First-principles data

According to r2SCAN+rVV10, ZnPSe3 (R-3) has a V/N of 22.8 Å^3/atom.

At the r2SCAN level, Ba2 Li1 (I4/mcm) (keeping the Ba2Zn lattice) shows a near-Fermi-level density of states (DOS, window half-width ≈ 0.2 eV) of 1.398 states/eV per atom, a polarization-averaged intraband plasma energy of 2.666 eV, an ab-plane unscreened plasma frequency of 2.424 eV, an ω_p ∥ c of 3.095 eV, a bulk resistivity × MFP, directional mean of 20.53 10⁻¹⁶ Ω m² and a basal-plane resistivity scaling figure of merit (ρ_0λ) of 25.35 10⁻¹⁶ Ω m².

According to PBEsol, K2PdClBr3 (Amm2) has a lowest ω_opt(Γ) (< 0 if imaginary) of 46.50 cm^-1.

According to r2SCAN, Ba2 O5 Rb1 Ta1 (Immm) (remark: doubtful) has a direction-averaged hole mass m_h (harmonic mean) of 3.409 m0.

According to r2SCAN+D3(BJ)-ATM+SOC, Cu1 La2 Zn1 (Amm2) has a V/N of 25.3 Å^3/atom.

According to LAK, Ag1 In1 Zr4 (P2/m) has a near-Fermi-level density of states (DOS, window half-width ≈ 0.4 eV) of 0.799 states/eV per atom.

According to rev-vdW-DF2, Lu1 Na1 O2 (P6_3/mmc) (under 6 GPa) has a V/N of 12.5 Å^3/atom.

At the r2SCAN level, Ag1 Mg1 O4 Sb1 (I-4) shows an electron effective mass m* of 0.40 m0.

According to PBE0, Al1 As1 H1 Na1 (P6_3mc) (under 12 GPa) has a theoretical direct gap E_g,dir of 4.372 eV.

According to HSE06, Ag5 Hf1 (P4/mmm) (-1% (001) biaxial strain) has a theoretical band gap of 0.00 eV.

At the PBEsol level, Co1 Cu2 Ni1 (P4/mmm) shows a lowest ω_opt(Γ) (< 0 if imaginary) of 190.5 cm^-1.

According to LDA, Ge1 Rh2 Zn1 (P4/mmm) has a V/N of 13.2 Å^3/atom.

At the HSE06 level, Ca1 Cd1 Se2 (P4/mmm) (remark: doubtful) shows a theoretical direct gap E_g,dir of 0.908 eV.

At the rVV10 level, Al2 Se1 Te3 Tl2 (P3m1) shows a compression modulus of 24 GPa.

According to r2SCAN+D3(BJ), Hf2 I6 O3 Th1 (Cm) has a mean separation ⟨d⟩ between thorium and its 3 closest neighbors of 2.356 angstrom and a mean separation ⟨d⟩ between hafnium and its 3 closest neighbors of 2.123 angstrom.

At the HSE12s level, N1 Zr2 (I4_1/amd) shows a theoretical band gap of 0.00 eV.